Relaxed structures from a DFT study of interstitial Be at the 90° Shockley partial in Si (Fd-3m)

They can include metastable forms and reference structures, such as a clean host or a free molecule. Learned potentials proposed many of the starting structures, and made any amorphous part.

The defect in the dipole's cell (BeSi576, charge +1), relaxed in r2SCAN:
577
Lattice="18.8433 -18.9121 -0.0004 21.0148 18.9121 -0.0003 0 0 15.3992" pbc="T T T"
Si 16.467 -12.983 0.04
Si 23.088 -12.987 0.044
Si 18.681 -12.196 0.036
Si 25.26 -12.15 0.038
Si 11.932 -9.853 0.028
Si 9.707 -5.794 0.046
Si 30.728 5.79 0.039
Si 32.957 6.662 0.042
Si 26.258 9.049 0.008
Si 28.497 9.848 0.033
Si 15.18 12.169 0.019
Si 21.761 12.213 0.034
Si 17.358 12.995 0.027
Si 23.976 12.998 0.046
Si 21.016 -16.15 0.094
Si 16.579 -15.342 0.074
Si 7.478 -6.663 0.051
Si 9.696 -3.377 0.067
Si 31.829 -2.911 0.075
Si 5.077 -2.75 0.104
Si 38.027 -0.389 0.134
Si 35.388 2.763 0.077
Si 8.648 2.9 0.129
Si 30.75 3.378 0.053
Si 4.349 3.571 0.099
Si 17.27 15.345 0.067
Si 23.88 15.359 0.085
Si 19.446 16.159 0.078
Si 2.497 0.405 0.178
Si 35.804 0.419 0.152
Si 4.75 -0.393 0.253
Si 31.462 -0.628 0.419
Si 9.09 0.622 0.53
Si 11.356 0.631 1.425
Si 29.268 -0.551 1.513
Si 15.731 -0.396 1.692
Si 24.617 0.413 1.683
Si 13.145 -3.478 1.824
Si 19.889 -3.541 1.831
Si 26.468 -3.545 1.817
Si 28.687 -2.821 1.812
Si 15.442 -2.743 1.821
Si 22.123 -2.736 1.823
Si 22.366 -0.383 1.758
Si 17.989 0.396 1.757
Si 18.278 2.746 1.818
Si 24.955 2.749 1.836
Si 11.774 2.913 1.784
Si 27.265 3.454 1.842
Si 13.987 3.601 1.803
Si 20.514 3.552 1.833
Si 14.052 5.941 1.843
Si 15.297 -9.837 1.925
Si 21.954 -9.835 1.919
Si 28.524 -9.786 1.869
Si 17.527 -9.054 1.916
Si 24.151 -9.022 1.91
Si 30.74 -6.761 1.869
Si 17.556 -6.691 1.876
Si 24.177 -6.674 1.874
Si 13.082 -5.86 1.878
Si 19.787 -5.901 1.869
Si 26.386 -5.892 1.853
Si 27.337 5.843 1.899
Si 20.629 5.912 1.87
Si 16.258 6.708 1.865
Si 22.862 6.701 1.882
Si 9.689 6.809 1.862
Si 16.284 9.052 1.903
Si 22.9 9.065 1.919
Si 11.906 9.83 1.87
Si 25.132 9.847 1.932
Si 18.482 9.855 1.914
Si 17.707 -16.14 2.011
Si 19.904 -15.346 2.012
Si 13.106 -13.016 1.969
Si 19.793 -12.988 1.968
Si 15.329 -12.206 1.96
Si 21.992 -12.191 1.962
Si 10.814 -9.036 1.955
Si 10.827 -6.629 1.959
Si 32.933 -5.982 1.951
Si 6.324 -5.891 1.98
Si 32.891 -3.655 1.999
Si 6.251 -3.517 2.017
Si 35.03 -2.77 1.998
Si 8.47 -2.651 2.028
Si 32.01 2.637 1.98
Si 5.444 2.77 2.035
Si 34.213 3.529 1.995
Si 7.572 3.666 2.041
Si 7.511 5.999 1.97
Si 29.596 6.609 1.954
Si 29.611 9.019 1.959
Si 18.45 12.209 1.953
Si 25.112 12.218 1.966
Si 20.648 13.004 1.964
Si 20.548 15.361 2.005
Si 22.746 16.153 2.017
Si 1.432 -0.397 2.098
Si 34.808 -0.409 2.089
Si 39.044 0.413 2.084
Si 32.599 0.33 2.187
Si 5.813 0.422 2.204
Si 8.091 -0.313 2.389
Si 12.369 -0.306 3.419
Be 29.664 0.36 3.508
Si 25.471 -0.459 3.65
Si 14.659 0.407 3.593
Si 25.391 -2.799 3.744
Si 12.023 -2.649 3.74
Si 19.059 -0.4 3.691
Si 21.307 0.411 3.7
Si 14.993 2.751 3.72
Si 17.214 3.541 3.746
Si 10.774 3.763 3.734
Si 18.636 -9.844 3.846
Si 25.23 -9.813 3.84
Si 14.163 -9.061 3.846
Si 20.85 -9.053 3.839
Si 27.427 -9.032 3.795
Si 14.192 -6.677 3.807
Si 20.872 -6.697 3.8
Si 27.43 -6.709 3.782
Si 29.646 -6.013 3.785
Si 16.445 -5.908 3.796
Si 23.084 -5.9 3.793
Si 29.653 -3.699 3.755
Si 16.543 -3.543 3.752
Si 23.166 -3.55 3.758
Si 18.802 -2.754 3.753
Si 28.333 2.657 3.812
Si 21.596 2.761 3.758
Si 23.857 3.551 3.765
Si 17.323 5.899 3.786
Si 23.967 5.914 3.804
Si 10.78 6.068 3.775
Si 12.998 6.748 3.772
Si 19.537 6.7 3.799
Si 26.222 6.676 3.819
Si 13.003 9.07 3.793
Si 19.574 9.06 3.836
Si 15.202 9.84 3.832
Si 21.789 9.851 3.847
Si 21.015 -16.15 3.946
Si 16.566 -15.35 3.93
Si 16.46 -12.99 3.891
Si 23.088 -12.987 3.894
Si 18.675 -12.204 3.887
Si 25.26 -12.149 3.887
Si 11.923 -9.87 3.877
Si 7.479 -6.662 3.899
Si 9.708 -5.793 3.895
Si 9.698 -3.376 3.916
Si 31.794 -2.867 3.909
Si 27.598 0.374 3.864
Si 35.371 2.754 3.937
Si 30.752 3.299 3.895
Si 4.349 3.571 3.949
Si 30.705 5.749 3.882
Si 32.944 6.635 3.89
Si 26.256 9.056 3.852
Si 28.497 9.85 3.88
Si 15.175 12.174 3.876
Si 21.761 12.212 3.884
Si 17.352 13.001 3.883
Si 23.976 12.997 3.895
Si 17.26 15.354 3.93
Si 23.88 15.358 3.936
Si 19.437 16.163 3.937
Si 5.077 -2.75 3.954
Si 37.982 -0.389 4.02
Si 2.496 0.404 4.033
Si 8.649 2.9 3.978
Si 31.545 -0.539 4.106
Si 4.75 -0.393 4.105
Si 35.732 0.401 4.063
Si 9.093 0.621 4.379
Si 11.359 0.63 5.274
Si 28.927 -0.549 5.511
Si 15.732 -0.396 5.543
Si 22.328 -0.383 5.649
Si 17.99 0.395 5.611
Si 24.559 0.417 5.627
Si 11.776 2.913 5.633
Si 28.522 -9.787 5.717
Si 30.738 -6.772 5.711
Si 17.552 -6.695 5.727
Si 24.158 -6.691 5.725
Si 13.083 -5.859 5.727
Si 19.783 -5.904 5.722
Si 26.363 -5.92 5.705
Si 26.426 -3.583 5.687
Si 13.146 -3.477 5.673
Si 19.884 -3.544 5.686
Si 28.632 -2.865 5.66
Si 15.443 -2.743 5.671
Si 22.116 -2.739 5.685
Si 18.278 2.745 5.669
Si 24.949 2.758 5.692
Si 27.249 3.518 5.737
Si 13.989 3.601 5.652
Si 20.512 3.552 5.686
Si 14.053 5.94 5.693
Si 20.628 5.911 5.721
Si 16.259 6.707 5.715
Si 22.861 6.702 5.733
Si 9.688 6.808 5.71
Si 11.906 9.822 5.714
Si 13.091 -13.028 5.822
Si 19.789 -12.993 5.818
Si 15.317 -12.215 5.809
Si 21.987 -12.198 5.813
Si 15.291 -9.844 5.776
Si 21.946 -9.843 5.769
Si 17.522 -9.059 5.766
Si 10.815 -9.035 5.804
Si 24.142 -9.035 5.761
Si 10.828 -6.628 5.807
Si 32.915 -5.956 5.795
Si 6.325 -5.891 5.829
Si 32.856 -3.618 5.847
Si 34.184 3.513 5.85
Si 27.326 5.887 5.753
Si 7.51 5.998 5.818
Si 29.598 6.61 5.803
Si 29.614 9.02 5.802
Si 16.284 9.052 5.753
Si 22.901 9.065 5.768
Si 25.133 9.847 5.782
Si 18.481 9.855 5.764
Si 18.448 12.21 5.804
Si 25.113 12.217 5.815
Si 20.648 13.003 5.814
Si 17.703 -16.143 5.863
Si 19.901 -15.349 5.863
Si 6.253 -3.518 5.866
Si 34.998 -2.755 5.857
Si 8.472 -2.651 5.877
Si 39.039 0.411 5.944
Si 31.963 2.638 5.869
Si 5.444 2.769 5.884
Si 7.572 3.666 5.89
Si 20.545 15.36 5.856
Si 22.744 16.151 5.868
Si 1.429 -0.399 5.953
Si 34.619 -0.41 5.99
Si 32.315 0.295 6.134
Si 5.816 0.422 6.053
Si 8.093 -0.313 6.238
Si 12.371 -0.306 7.269
Si 14.661 0.407 7.445
Si 27.916 0.38 7.398
Si 25.664 -0.384 7.512
Si 27.422 -9.045 7.645
Si 27.421 -6.727 7.631
Si 29.639 -6.045 7.625
Si 16.446 -5.905 7.647
Si 23.09 -5.887 7.645
Si 29.64 -3.741 7.594
Si 16.542 -3.542 7.605
Si 23.187 -3.531 7.613
Si 18.8 -2.754 7.609
Si 25.404 -2.735 7.598
Si 12.025 -2.649 7.59
Si 19.044 -0.399 7.555
Si 21.283 0.415 7.579
Si 28.378 2.691 7.641
Si 14.993 2.752 7.571
Si 21.591 2.763 7.613
Si 17.215 3.54 7.597
Si 23.853 3.554 7.623
Si 10.774 3.763 7.582
Si 17.323 5.897 7.635
Si 10.78 6.069 7.624
Si 12.999 6.749 7.621
Si 19.538 6.7 7.649
Si 13.002 9.07 7.641
Si 16.456 -12.992 7.74
Si 23.086 -12.99 7.744
Si 18.671 -12.204 7.736
Si 25.258 -12.155 7.737
Si 11.929 -9.857 7.728
Si 18.636 -9.843 7.696
Si 25.225 -9.821 7.69
Si 14.167 -9.054 7.697
Si 20.85 -9.05 7.689
Si 7.481 -6.663 7.747
Si 14.194 -6.672 7.658
Si 20.877 -6.691 7.652
Si 9.709 -5.793 7.744
Si 30.717 5.788 7.742
Si 23.964 5.917 7.658
Si 26.216 6.689 7.681
Si 32.949 6.656 7.742
Si 19.575 9.059 7.685
Si 26.254 9.065 7.708
Si 15.198 9.848 7.676
Si 28.499 9.848 7.729
Si 21.79 9.851 7.697
Si 15.167 12.185 7.715
Si 21.762 12.211 7.733
Si 17.347 13.006 7.73
Si 23.978 12.997 7.745
Si 21.015 -16.152 7.795
Si 16.559 -15.352 7.778
Si 9.699 -3.377 7.765
Si 31.768 -2.873 7.791
Si 5.079 -2.751 7.803
Si 35.361 2.753 7.787
Si 8.65 2.9 7.827
Si 30.727 3.373 7.758
Si 4.348 3.569 7.798
Si 17.248 15.359 7.777
Si 23.882 15.357 7.784
Si 19.428 16.162 7.785
Si 37.948 -0.393 7.862
Si 2.5 0.403 7.881
Si 35.683 0.396 7.905
Si 4.754 -0.394 7.954
Si 31.281 -0.598 8.134
Si 9.095 0.622 8.227
Si 11.359 0.632 9.122
Si 29.038 -0.594 9.167
Si 15.728 -0.395 9.4
Si 26.429 -3.579 9.522
Si 13.145 -3.476 9.524
Si 19.89 -3.541 9.537
Si 28.643 -2.885 9.497
Si 15.442 -2.742 9.524
Si 22.123 -2.735 9.535
Si 22.373 -0.383 9.491
Si 17.984 0.397 9.474
Si 24.621 0.414 9.456
Si 18.277 2.746 9.522
Si 24.956 2.757 9.543
Si 11.775 2.914 9.482
Si 13.988 3.603 9.502
Si 20.512 3.553 9.541
Si 14.052 5.942 9.543
Si 15.293 -9.841 9.626
Si 21.947 -9.842 9.619
Si 28.522 -9.791 9.568
Si 17.524 -9.057 9.616
Si 24.143 -9.034 9.61
Si 30.737 -6.777 9.56
Si 17.555 -6.693 9.577
Si 24.163 -6.689 9.574
Si 32.918 -5.971 9.648
Si 13.083 -5.857 9.578
Si 19.786 -5.901 9.572
Si 26.368 -5.918 9.552
Si 27.255 3.502 9.567
Si 20.628 5.913 9.573
Si 27.332 5.876 9.6
Si 16.258 6.708 9.56
Si 22.86 6.703 9.586
Si 9.688 6.805 9.561
Si 16.283 9.053 9.595
Si 22.901 9.066 9.619
Si 11.905 9.818 9.565
Si 18.481 9.856 9.611
Si 25.132 9.851 9.636
Si 18.448 12.211 9.648
Si 17.701 -16.143 9.709
Si 19.9 -15.349 9.71
Si 13.092 -13.022 9.672
Si 19.789 -12.992 9.666
Si 15.319 -12.212 9.66
Si 21.987 -12.197 9.661
Si 10.816 -9.03 9.655
Si 10.828 -6.625 9.658
Si 6.326 -5.892 9.678
Si 32.856 -3.638 9.704
Si 6.255 -3.518 9.714
Si 34.993 -2.758 9.71
Si 8.473 -2.651 9.726
Si 31.959 2.652 9.711
Si 5.446 2.769 9.733
Si 34.183 3.518 9.701
Si 7.573 3.665 9.739
Si 7.51 5.997 9.669
Si 29.597 6.625 9.658
Si 29.612 9.029 9.657
Si 25.113 12.22 9.666
Si 20.648 13.003 9.661
Si 20.546 15.36 9.701
Si 22.745 16.15 9.714
Si 1.425 -0.4 9.792
Si 39.032 0.409 9.776
Si 34.615 -0.413 9.855
Si 5.822 0.422 9.9
Si 32.319 0.305 10.01
Si 8.097 -0.313 10.086
Si 12.364 -0.304 11.119
Si 28.044 0.314 11.183
Si 25.746 -0.39 11.331
Si 14.651 0.409 11.295
Si 29.651 -3.735 11.444
Si 25.424 -2.734 11.441
Si 12.022 -2.648 11.44
Si 19.067 -0.398 11.403
Si 21.319 0.412 11.421
Si 14.99 2.753 11.421
Si 17.211 3.544 11.446
Si 10.774 3.762 11.433
Si 18.64 -9.839 11.546
Si 25.228 -9.818 11.54
Si 14.169 -9.05 11.547
Si 20.854 -9.046 11.539
Si 27.425 -9.041 11.495
Si 14.196 -6.669 11.508
Si 20.884 -6.687 11.501
Si 27.427 -6.72 11.48
Si 29.646 -6.04 11.476
Si 16.449 -5.903 11.497
Si 23.098 -5.882 11.494
Si 16.546 -3.539 11.455
Si 23.201 -3.525 11.459
Si 18.805 -2.751 11.458
Si 28.397 2.658 11.466
Si 21.601 2.763 11.463
Si 23.862 3.553 11.473
Si 17.32 5.901 11.484
Si 23.969 5.915 11.508
Si 10.78 6.067 11.475
Si 12.998 6.748 11.473
Si 19.536 6.702 11.499
Si 26.222 6.684 11.527
Si 13.001 9.07 11.493
Si 19.574 9.06 11.533
Si 15.203 9.835 11.524
Si 21.79 9.851 11.547
Si 21.018 -16.15 11.641
Si 16.566 -15.348 11.626
Si 16.461 -12.988 11.589
Si 23.087 -12.988 11.593
Si 18.676 -12.2 11.585
Si 25.26 -12.152 11.587
Si 11.931 -9.852 11.578
Si 7.479 -6.66 11.599
Si 9.708 -5.792 11.595
Si 9.697 -3.376 11.616
Si 31.786 -2.883 11.649
Si 35.368 2.757 11.634
Si 30.734 3.377 11.606
Si 4.351 3.57 11.646
Si 30.722 5.792 11.592
Si 32.952 6.662 11.593
Si 26.256 9.062 11.557
Si 28.497 9.854 11.582
Si 15.176 12.167 11.561
Si 21.762 12.211 11.581
Si 17.351 13.001 11.578
Si 23.978 12.996 11.595
Si 17.257 15.354 11.622
Si 23.883 15.356 11.632
Si 19.435 16.161 11.63
Si 5.08 -2.752 11.651
Si 37.968 -0.392 11.703
Si 2.507 0.405 11.718
Si 35.712 0.402 11.743
Si 8.649 2.9 11.678
Si 4.757 -0.394 11.797
Si 31.343 -0.603 12.033
Si 9.091 0.621 12.08
Si 29.09 -0.599 13.038
Si 11.355 0.631 12.976
Si 15.725 -0.395 13.243
Si 22.421 -0.382 13.332
Si 17.981 0.399 13.31
Si 24.696 0.406 13.291
Si 11.774 2.913 13.334
Si 28.522 -9.788 13.418
Si 30.74 -6.77 13.415
Si 17.559 -6.689 13.427
Si 24.17 -6.684 13.423
Si 13.083 -5.857 13.427
Si 19.792 -5.898 13.421
Si 26.376 -5.911 13.402
Si 26.445 -3.572 13.37
Si 13.144 -3.476 13.373
Si 19.899 -3.537 13.385
Si 28.664 -2.883 13.354
Si 15.44 -2.742 13.371
Si 22.136 -2.731 13.381
Si 18.275 2.748 13.369
Si 24.977 2.753 13.388
Si 27.278 3.487 13.399
Si 13.986 3.603 13.353
Si 20.511 3.555 13.385
Si 14.051 5.943 13.395
Si 20.627 5.914 13.421
Si 27.341 5.864 13.442
Si 16.257 6.708 13.413
Si 22.861 6.703 13.434
Si 9.688 6.807 13.411
Si 16.284 9.051 13.449
Si 11.905 9.824 13.417
Si 13.1 -13.015 13.52
Si 19.794 -12.988 13.516
Si 15.326 -12.207 13.51
Si 21.991 -12.193 13.511
Si 15.297 -9.837 13.475
Si 21.951 -9.838 13.468
Si 17.528 -9.053 13.466
Si 10.816 -9.029 13.505
Si 24.147 -9.029 13.46
Si 10.827 -6.625 13.508
Si 32.931 -5.992 13.492
Si 6.324 -5.891 13.53
Si 32.887 -3.667 13.541
Si 34.196 3.527 13.548
Si 7.51 5.998 13.519
Si 29.601 6.626 13.507
Si 29.613 9.029 13.507
Si 22.9 9.066 13.47
Si 25.133 9.845 13.487
Si 18.482 9.853 13.461
Si 18.452 12.206 13.496
Si 25.112 12.216 13.518
Si 20.651 13.001 13.51
Si 20.552 15.357 13.547
Si 17.712 -16.139 13.555
Si 19.908 -15.345 13.558
Si 6.252 -3.518 13.566
Si 35.012 -2.763 13.555
Si 8.471 -2.651 13.577
Si 1.447 -0.398 13.632
Si 39.068 0.417 13.607
Si 31.977 2.657 13.556
Si 5.444 2.769 13.583
Si 7.571 3.665 13.59
Si 22.749 16.151 13.561
Si 34.677 -0.41 13.692
Si 5.814 0.421 13.751
Si 8.091 -0.313 13.938
Si 32.409 0.322 13.858
Si 12.366 -0.306 14.969
Si 28.113 0.32 15.083
Si 14.656 0.408 15.144
Si 19.058 -0.399 15.236
Si 25.794 -0.393 15.194
Si 21.306 0.412 15.238
Si 27.427 -9.035 15.346
Si 27.432 -6.713 15.332
Si 29.649 -6.023 15.332
Si 16.448 -5.903 15.345
Si 23.103 -5.878 15.343
Si 29.67 -3.714 15.308
Si 16.544 -3.54 15.301
Si 23.208 -3.521 15.308
Si 18.802 -2.751 15.301
Si 25.433 -2.73 15.289
Si 12.022 -2.649 15.29
Si 28.414 2.662 15.313
Si 14.991 2.752 15.27
Si 21.599 2.762 15.305
Si 17.212 3.543 15.296
Si 23.862 3.549 15.31
Si 10.773 3.763 15.284
Si 17.321 5.9 15.335
Si 10.779 6.069 15.325
Si 19.536 6.702 15.349
Si 12.997 6.751 15.324
Si 13.001 9.074 15.345
Si 18.643 -9.836 15.396
Si 25.231 -9.815 15.39
Si 14.17 -9.05 15.396
Si 20.858 -9.043 15.388
Si 14.196 -6.67 15.357
Si 20.888 -6.684 15.351
Si 23.968 5.911 15.354
Si 26.227 6.665 15.374
Si 19.573 9.061 15.385
Si 15.204 9.837 15.379
Si 21.789 9.852 15.397
